Q: What does r2SCAN+rVV10 give for monoclinic magnesium indium selenide (MgIn2Se4) [#12] (gap: G0W0, wavelength: 589, thickness: 500)?
A: The calculated EP at the smallest direct gap is 3.27 eV.

Task: estimate the r2SCAN meta-GGA result for orthorhombic AlSiP [#62] (gap: HSE06, wavelength: 589, thickness: 500).
Answer: calculated EP at the smallest direct gap 0.00 eV